First-principles data

r2SCAN+rVV10 run on (01-1) triclinic Sc10O6Se9 surface in P-1 finished: surface energy σ = 0.76 J/m^2